First-principles data

an adlayer of atomic F on Si/Ti-terminated C54-TiSi2(131) (axes a < b < c), 1.11 nm² cell / rev-vdW-DF2 (remark: not checked against measurements; the surface itself rearranges; lies above a mixture of thinner and denser layers in rev-vdW-DF2) / E<sub>f</sub> per adsorbate at 14.5 nm⁻² (average, referenced to F<sub>2</sub>(g)) -3.78 eV
CH<sub>3</sub>O adlayer on the Si-terminated (10-11) surface of hexagonal MoSi<sub>2</sub>, periodic surface cell of 1.07 square nanometres / r2SCAN+rVV10//rev-vdW-DF2 (remark: not checked against measurements; the surface itself rearranges) / average formation energy per adsorbate at a coverage of 5.6 nm⁻², relative to gas-phase CH<sub>4</sub>, H<sub>2</sub>O and H<sub>2</sub> -0.05 eV / average formation energy per adsorbate at a coverage of 6.6 nm⁻², relative to gas-phase CH<sub>4</sub>, H<sub>2</sub>O and H<sub>2</sub> 0.02 eV / average formation energy per adsorbate at a coverage of 8.4 nm⁻², relative to gas-phase CH<sub>4</sub>, H<sub>2</sub>O and H<sub>2</sub> 0.12 eV
adlayer of (CH<sub>3</sub>)<sub>3</sub>CN on the Al-terminated (110) surface of Al<sub>3</sub>Ta, periodic surface cell of 1.86 square nanometres / optB88-vdW//rev-vdW-DF2 (remark: not checked against measurements; lies above a mixture of thinner and denser layers in rev-vdW-DF2) / average formation energy per adsorbate at a coverage of 3.8 nm⁻², relative to gas-phase CH<sub>4</sub>, NH<sub>3</sub> and H<sub>2</sub> 1.94 eV
NH<sub>2</sub>(ads) on Mo(110), periodic surface cell of 1.12 square nanometres / optB88-vdW//rev-vdW-DF2 / adlayer formation energy per adsorbate at 10.7/nm², with gaseous NH<sub>3</sub> and H<sub>2</sub> as reference states -0.92 eV / adlayer formation energy per adsorbate at 12.5/nm², with gaseous NH<sub>3</sub> and H<sub>2</sub> as reference states -0.74 eV / adlayer formation energy per adsorbate at 14.3/nm², with gaseous NH<sub>3</sub> and H<sub>2</sub> as reference states -0.54 eV
an adlayer of NH2 on Pt(111), 1.29 nm² cell / RPBE//rev-vdW-DF2 / adlayer formation energy per adsorbate at 0.8/nm², with gaseous NH<sub>3</sub> and H<sub>2</sub> as reference states 0.44 eV / adlayer formation energy per adsorbate at 3.1/nm², with gaseous NH<sub>3</sub> and H<sub>2</sub> as reference states 0.53 eV / adlayer formation energy per adsorbate at 4.7/nm², with gaseous NH<sub>3</sub> and H<sub>2</sub> as reference states 0.64 eV / adlayer formation energy per adsorbate at 6.2/nm², with gaseous NH<sub>3</sub> and H<sub>2</sub> as reference states 0.72 eV / adlayer formation energy per adsorbate at 9.3/nm², with gaseous NH<sub>3</sub> and H<sub>2</sub> as reference states 0.83 eV / adlayer formation energy per adsorbate at 10.9/nm², with gaseous NH<sub>3</sub> and H<sub>2</sub> as reference states 0.91 eV
N adatom layer on RhAl(110) terminated by both Al and Rh atoms, periodic surface cell of 1.01 square nanometres / RPBE//rev-vdW-DF2 (remark: not checked against measurements; the surface itself rearranges) / E<sub>f</sub> per adsorbate at 5.9 nm⁻² (average, referenced to N<sub>2</sub>(g)) 0.71 eV / E<sub>f</sub> per adsorbate at 7.9 nm⁻² (average, referenced to N<sub>2</sub>(g)) 0.81 eV / E<sub>f</sub> per adsorbate at 9.9 nm⁻² (average, referenced to N<sub>2</sub>(g)) 0.83 eV / E<sub>f</sub> per adsorbate at 11.9 nm⁻² (average, referenced to N<sub>2</sub>(g)) 0.91 eV
(CH<sub>3</sub>)<sub>3</sub>CN adsorbate layer on the mixed Mo–N termination of β-Mo<sub>2</sub>N(001), periodic surface cell of 1.08 square nanometres / RPBE//rev-vdW-DF2 (remark: not checked against measurements) / average formation energy per adsorbate at a coverage of 0.9 nm⁻², relative to gas-phase CH<sub>4</sub>, NH<sub>3</sub> and H<sub>2</sub> 3.39 eV / average formation energy per adsorbate at a coverage of 1.9 nm⁻², relative to gas-phase CH<sub>4</sub>, NH<sub>3</sub> and H<sub>2</sub> 3.49 eV / average formation energy per adsorbate at a coverage of 2.8 nm⁻², relative to gas-phase CH<sub>4</sub>, NH<sub>3</sub> and H<sub>2</sub> 3.89 eV / average formation energy per adsorbate at a coverage of 3.7 nm⁻², relative to gas-phase CH<sub>4</sub>, NH<sub>3</sub> and H<sub>2</sub> 4.09 eV
C<sub>2</sub>H<sub>5</sub>(ads) on Rh(111), periodic surface cell of 1.01 square nanometres / rev-vdW-DF2 (remark: a forced packing, past saturation) / adlayer formation energy per adsorbate at 9.9/nm², with gaseous CH<sub>4</sub> and H<sub>2</sub> as reference states 2.09 eV
F adatom layer on NiSi(111) terminated by both Ni and Si atoms, periodic surface cell of 1.16 square nanometres / rev-vdW-DF2 (remark: not checked against measurements) / E<sub>f</sub> per adsorbate at 0.9 nm⁻² (average, referenced to F<sub>2</sub>(g)) -4.47 eV / E<sub>f</sub> per adsorbate at 2.6 nm⁻² (average, referenced to F<sub>2</sub>(g)) -4.47 eV / E<sub>f</sub> per adsorbate at 5.2 nm⁻² (average, referenced to F<sub>2</sub>(g)) -4.26 eV / E<sub>f</sub> per adsorbate at 7.8 nm⁻² (average, referenced to F<sub>2</sub>(g)) -4.08 eV / E<sub>f</sub> per adsorbate at 10.4 nm⁻² (average, referenced to F<sub>2</sub>(g)) -3.90 eV
P adatom layer on CoAl(110) terminated by both Al and Co atoms, periodic surface cell of 0.91 square nanometres / r2SCAN+rVV10//rev-vdW-DF2 (remark: not checked against measurements; lies above a mixture of thinner and denser layers in rev-vdW-DF2; the slab's lower magnetic state isn't used) / adlayer formation energy per adsorbate at 14.3/nm², with gaseous PH<sub>3</sub> and H<sub>2</sub> as reference states -0.92 eV
Si-terminated PtSi(011) bearing a NH<sub>2</sub> adlayer (axes b < a < c), periodic surface cell of 1.58 square nanometres / RPBE//rev-vdW-DF2 (remark: not checked against measurements; the surface itself rearranges; lies above a mixture of thinner and denser layers in rev-vdW-DF2) / adlayer formation energy per adsorbate at 7.0/nm², with gaseous NH<sub>3</sub> and H<sub>2</sub> as reference states -0.42 eV / adlayer formation energy per adsorbate at 7.6/nm², with gaseous NH<sub>3</sub> and H<sub>2</sub> as reference states -0.37 eV
adsorbed CN on the Ru/Si-terminated (110) surface of CsCl-type RuSi, periodic surface cell of 0.97 square nanometres / rev-vdW-DF2 (remark: not checked against measurements; the surface itself rearranges; lies above a mixture of thinner and denser layers in rev-vdW-DF2) / average formation energy per adsorbate at a coverage of 7.2 nm⁻², relative to gas-phase CH<sub>4</sub>, NH<sub>3</sub> and H<sub>2</sub> 2.86 eV / average formation energy per adsorbate at a coverage of 9.3 nm⁻², relative to gas-phase CH<sub>4</sub>, NH<sub>3</sub> and H<sub>2</sub> 3.06 eV / average formation energy per adsorbate at a coverage of 10.3 nm⁻², relative to gas-phase CH<sub>4</sub>, NH<sub>3</sub> and H<sub>2</sub> 3.18 eV
an adlayer of atomic I on Si-terminated CoSi2(111), 1.12 nm² cell / rev-vdW-DF2 (remark: not checked against measurements) / E<sub>f</sub> per adsorbate at 6.3 nm⁻² (average, referenced to I2(g)) -1.23 eV / E<sub>f</sub> per adsorbate at 7.2 nm⁻² (average, referenced to I2(g)) -1.18 eV / E<sub>f</sub> per adsorbate at 8.1 nm⁻² (average, referenced to I2(g)) -1.13 eV
atomic aluminum overlayer on the iridium (211) surface, periodic surface cell of 1.09 square nanometres / RPBE//rev-vdW-DF2 (remark: not checked against measurements) / average formation energy per adsorbed species at 0.9 per square nanometre, referred to solid aluminum -2.02 eV / average formation energy per adsorbed species at 3.7 per square nanometre, referred to solid aluminum -1.96 eV / average formation energy per adsorbed species at 5.5 per square nanometre, referred to solid aluminum -1.84 eV / average formation energy per adsorbed species at 7.3 per square nanometre, referred to solid aluminum -1.69 eV / average formation energy per adsorbed species at 11.0 per square nanometre, referred to solid aluminum -1.51 eV / average formation energy per adsorbed species at 14.6 per square nanometre, referred to solid aluminum -1.09 eV
an adlayer of CN on Ru(0001), 1.02 nm² cell / r2SCAN+rVV10//rev-vdW-DF2 / average formation energy per adsorbate at a coverage of 1.0 nm⁻², relative to gas-phase CH<sub>4</sub>, NH<sub>3</sub> and H<sub>2</sub> 1.82 eV / average formation energy per adsorbate at a coverage of 2.0 nm⁻², relative to gas-phase CH<sub>4</sub>, NH<sub>3</sub> and H<sub>2</sub> 1.83 eV / average formation energy per adsorbate at a coverage of 3.9 nm⁻², relative to gas-phase CH<sub>4</sub>, NH<sub>3</sub> and H<sub>2</sub> 1.88 eV / average formation energy per adsorbate at a coverage of 4.9 nm⁻², relative to gas-phase CH<sub>4</sub>, NH<sub>3</sub> and H<sub>2</sub> 1.99 eV / average formation energy per adsorbate at a coverage of 6.9 nm⁻², relative to gas-phase CH<sub>4</sub>, NH<sub>3</sub> and H<sub>2</sub> 2.19 eV / average formation energy per adsorbate at a coverage of 7.9 nm⁻², relative to gas-phase CH<sub>4</sub>, NH<sub>3</sub> and H<sub>2</sub> 2.29 eV
adlayer of C<sub>2</sub>H<sub>5</sub> on the Al-terminated (110) surface of Al<sub>3</sub>Ti, periodic surface cell of 1.4 square nanometres / optB88-vdW//rev-vdW-DF2 (remark: not checked against measurements) / adlayer formation energy per adsorbate at 0.7/nm², with gaseous CH<sub>4</sub> and H<sub>2</sub> as reference states 1.12 eV / adlayer formation energy per adsorbate at 2.9/nm², with gaseous CH<sub>4</sub> and H<sub>2</sub> as reference states 1.04 eV / adlayer formation energy per adsorbate at 4.3/nm², with gaseous CH<sub>4</sub> and H<sub>2</sub> as reference states 1.01 eV / adlayer formation energy per adsorbate at 5.0/nm², with gaseous CH<sub>4</sub> and H<sub>2</sub> as reference states 1.06 eV / adlayer formation energy per adsorbate at 5.7/nm², with gaseous CH<sub>4</sub> and H<sub>2</sub> as reference states 1.12 eV / adlayer formation energy per adsorbate at 6.4/nm², with gaseous CH<sub>4</sub> and H<sub>2</sub> as reference states 1.19 eV
layer of atomic hydrogen adsorbed on the nitrogen-terminated (10-11) face of ε-TaN, periodic surface cell of 1.12 square nanometres / RPBE//rev-vdW-DF2 (remark: not checked against measurements) / E<sub>f</sub> per adsorbate at 23.2 nm⁻² (average, referenced to H<sub>2</sub>(g)) -0.20 eV
cyclopentadienyl overlayer on TaSi<sub>2</sub>(10-12) (Si-terminated), periodic surface cell of 2.04 square nanometres / RPBE//rev-vdW-DF2 (remark: not checked against measurements) / adlayer formation energy per adsorbate at 0.5/nm², with gaseous CH<sub>4</sub> and H<sub>2</sub> as reference states 6.64 eV / adlayer formation energy per adsorbate at 1.0/nm², with gaseous CH<sub>4</sub> and H<sub>2</sub> as reference states 6.66 eV / adlayer formation energy per adsorbate at 1.5/nm², with gaseous CH<sub>4</sub> and H<sub>2</sub> as reference states 6.84 eV / adlayer formation energy per adsorbate at 2.0/nm², with gaseous CH<sub>4</sub> and H<sub>2</sub> as reference states 6.87 eV / adlayer formation energy per adsorbate at 2.9/nm², with gaseous CH<sub>4</sub> and H<sub>2</sub> as reference states 6.99 eV / adlayer formation energy per adsorbate at 3.4/nm², with gaseous CH<sub>4</sub> and H<sub>2</sub> as reference states 7.06 eV
silicon adlayer on silicon-terminated NiSi<sub>2</sub>(111), periodic surface cell of 1.15 square nanometres / rev-vdW-DF2 (remark: not checked against measurements) / adlayer formation energy per adsorbate at 0.9/nm², with gaseous SiH<sub>4</sub> and H<sub>2</sub> as reference states -0.13 eV / adlayer formation energy per adsorbate at 2.6/nm², with gaseous SiH<sub>4</sub> and H<sub>2</sub> as reference states -0.08 eV / adlayer formation energy per adsorbate at 7.8/nm², with gaseous SiH<sub>4</sub> and H<sub>2</sub> as reference states -0.07 eV / adlayer formation energy per adsorbate at 15.6/nm², with gaseous SiH<sub>4</sub> and H<sub>2</sub> as reference states -0.08 eV
N adatom layer on HfN(100) terminated by both Hf and N atoms, periodic surface cell of 1.03 square nanometres / r2SCAN+rVV10//rev-vdW-DF2 (remark: not checked against measurements; the surface itself rearranges; the program warned about an electronic state; may be far too high, as forms that rebuild the surface were set aside) / E<sub>f</sub> per adsorbate at 5.8 nm⁻² (average, referenced to N<sub>2</sub>(g)) 0.18 eV / E<sub>f</sub> per adsorbate at 7.8 nm⁻² (average, referenced to N<sub>2</sub>(g)) 0.26 eV / E<sub>f</sub> per adsorbate at 9.7 nm⁻² (average, referenced to N<sub>2</sub>(g)) 0.29 eV
adlayer of atomic H on Al/Cu-terminated θ-CuAl2(101), periodic surface cell of 1.41 square nanometres / r2SCAN+rVV10//rev-vdW-DF2 (remark: not checked against measurements; lies above a mixture of thinner and denser layers in rev-vdW-DF2) / E<sub>f</sub> per adsorbate at 8.5 nm⁻² (average, referenced to H<sub>2</sub>(g)) -0.26 eV
atomic chlorine overlayer on the nickel (111) surface, periodic surface cell of 0.85 square nanometres / RPBE//rev-vdW-DF2 (remark: not checked against measurements) / E<sub>f</sub> per adsorbate at 1.2 nm⁻² (average, referenced to Cl<sub>2</sub>(g)) -1.74 eV / E<sub>f</sub> per adsorbate at 3.5 nm⁻² (average, referenced to Cl<sub>2</sub>(g)) -1.74 eV / E<sub>f</sub> per adsorbate at 4.7 nm⁻² (average, referenced to Cl<sub>2</sub>(g)) -1.73 eV / E<sub>f</sub> per adsorbate at 5.9 nm⁻² (average, referenced to Cl<sub>2</sub>(g)) -1.65 eV / E<sub>f</sub> per adsorbate at 7.1 nm⁻² (average, referenced to Cl<sub>2</sub>(g)) -1.56 eV / E<sub>f</sub> per adsorbate at 8.3 nm⁻² (average, referenced to Cl<sub>2</sub>(g)) -1.48 eV
Si adatom layer on CoSi(100) terminated by both Co and Si atoms, periodic surface cell of 1.17 square nanometres / r2SCAN+rVV10//rev-vdW-DF2 (remark: not checked against measurements; at best metastable in rev-vdW-DF2; the slab's lower magnetic state isn't used) / adlayer formation energy per adsorbate at 16.2/nm², with gaseous SiH<sub>4</sub> and H<sub>2</sub> as reference states -0.22 eV
δ-Ni<sub>2</sub>Si(100) slab (cell axes b < a < c) with Ni termination and a NH<sub>2</sub> adsorbate layer, periodic surface cell of 1.05 square nanometres / RPBE//rev-vdW-DF2 (remark: not checked against measurements) / adlayer formation energy per adsorbate at 1.0/nm², with gaseous NH<sub>3</sub> and H<sub>2</sub> as reference states -0.32 eV / adlayer formation energy per adsorbate at 3.8/nm², with gaseous NH<sub>3</sub> and H<sub>2</sub> as reference states -0.15 eV / adlayer formation energy per adsorbate at 5.7/nm², with gaseous NH<sub>3</sub> and H<sub>2</sub> as reference states -0.03 eV / adlayer formation energy per adsorbate at 7.6/nm², with gaseous NH<sub>3</sub> and H<sub>2</sub> as reference states 0.08 eV / adlayer formation energy per adsorbate at 9.6/nm², with gaseous NH<sub>3</sub> and H<sub>2</sub> as reference states 0.28 eV
layer of NH adsorbed on the silicon-terminated (021) face of ZrSi<sub>2</sub> (indexed with c < a < b), periodic surface cell of 0.92 square nanometres / RPBE//rev-vdW-DF2 (remark: not checked against measurements; the surface itself rearranges; at best metastable in rev-vdW-DF2) / adlayer formation energy per adsorbate at 18.6/nm², with gaseous NH<sub>3</sub> and H<sub>2</sub> as reference states 0.38 eV
CH<sub>3</sub>CH(CH<sub>3</sub>)O* on Si/Ti-terminated Ti<sub>5</sub>Si<sub>3</sub>(0001), periodic surface cell of 1.44 square nanometres / optB88-vdW//rev-vdW-DF2 (remark: not checked against measurements; its magnetic state may differ from rev-vdW-DF2's; the program warned about an electronic state) / average formation energy per adsorbate at a coverage of 2.8 nm⁻², relative to gas-phase CH<sub>4</sub>, H<sub>2</sub>O and H<sub>2</sub> -0.46 eV / average formation energy per adsorbate at a coverage of 3.5 nm⁻², relative to gas-phase CH<sub>4</sub>, H<sub>2</sub>O and H<sub>2</sub> -0.28 eV / average formation energy per adsorbate at a coverage of 4.2 nm⁻², relative to gas-phase CH<sub>4</sub>, H<sub>2</sub>O and H<sub>2</sub> -0.12 eV / average formation energy per adsorbate at a coverage of 4.9 nm⁻², relative to gas-phase CH<sub>4</sub>, H<sub>2</sub>O and H<sub>2</sub> 0.07 eV / average formation energy per adsorbate at a coverage of 5.6 nm⁻², relative to gas-phase CH<sub>4</sub>, H<sub>2</sub>O and H<sub>2</sub> 0.32 eV
H adatom layer on NiAl(110) terminated by both Al and Ni atoms, periodic surface cell of 0.94 square nanometres / r2SCAN+rVV10//rev-vdW-DF2 (remark: not checked against measurements) / E<sub>f</sub> per adsorbate at 1.1 nm⁻² (average, referenced to H<sub>2</sub>(g)) -0.45 eV / E<sub>f</sub> per adsorbate at 4.3 nm⁻² (average, referenced to H<sub>2</sub>(g)) -0.45 eV / E<sub>f</sub> per adsorbate at 6.4 nm⁻² (average, referenced to H<sub>2</sub>(g)) -0.40 eV / E<sub>f</sub> per adsorbate at 8.5 nm⁻² (average, referenced to H<sub>2</sub>(g)) -0.37 eV / E<sub>f</sub> per adsorbate at 10.7 nm⁻² (average, referenced to H<sub>2</sub>(g)) -0.32 eV / E<sub>f</sub> per adsorbate at 12.8 nm⁻² (average, referenced to H<sub>2</sub>(g)) -0.28 eV
an adlayer of Cp on Sc/Si-terminated ScSi(010) (axes c < a < b), 1.6 nm² cell / rev-vdW-DF2 (remark: not checked against measurements; a forced packing, past saturation; lies above a mixture of thinner and denser layers in rev-vdW-DF2) / adlayer formation energy per adsorbate at 5.0/nm², with gaseous CH<sub>4</sub> and H<sub>2</sub> as reference states 5.03 eV
NH adsorbate layer on the Al-terminated (110) surface of γ-TiAl, periodic surface cell of 1.37 square nanometres / rev-vdW-DF2 (remark: not checked against measurements) / adlayer formation energy per adsorbate at 0.7/nm², with gaseous NH<sub>3</sub> and H<sub>2</sub> as reference states -1.08 eV / adlayer formation energy per adsorbate at 2.2/nm², with gaseous NH<sub>3</sub> and H<sub>2</sub> as reference states -1.07 eV / adlayer formation energy per adsorbate at 4.4/nm², with gaseous NH<sub>3</sub> and H<sub>2</sub> as reference states -1.06 eV / adlayer formation energy per adsorbate at 6.6/nm², with gaseous NH<sub>3</sub> and H<sub>2</sub> as reference states -1.00 eV / adlayer formation energy per adsorbate at 8.8/nm², with gaseous NH<sub>3</sub> and H<sub>2</sub> as reference states -0.97 eV
an adlayer of CN on Si-terminated tetragonal WSi2(112), 1.24 nm² cell / optB88-vdW//rev-vdW-DF2 (remark: not checked against measurements; the surface itself rearranges) / average formation energy per adsorbate at a coverage of 4.8 nm⁻², relative to gas-phase CH<sub>4</sub>, NH<sub>3</sub> and H<sub>2</sub> 2.31 eV / average formation energy per adsorbate at a coverage of 9.6 nm⁻², relative to gas-phase CH<sub>4</sub>, NH<sub>3</sub> and H<sub>2</sub> 2.52 eV